First-principles data

PBEsol predicts that In impurity in Ag at 340 °C and −0.5 GPa (remark: positive pressure is hydrostatic tension) has an exchange barrier of 0.490 eV. PBEsol gives Zr in Al at 520 °C and +0.5 GPa (remark: positive pressure is hydrostatic tension) an exchange barrier of 1.04 eV and an attempt frequency of 5.48 THz.